DFT results

- CdCoO4Pb (Imma): r2SCAN+U modulus of the Co atomic spin moment with SO coupling 2.63 μ_B
- Ce2Rb3Te6Y (C2/m): r2SCAN+rVV10 modulus of the Ce atomic spin moment with SO coupling 1.04 μ_B
- Br5TlU (C2/c): r2SCAN+U modulus of the U atomic spin moment with SO coupling 1.82 μ_B
- Cl8H2RuTl (P-1): r2SCAN+rVV10 modulus of the Ru atomic spin moment with SO coupling 0.72 μ_B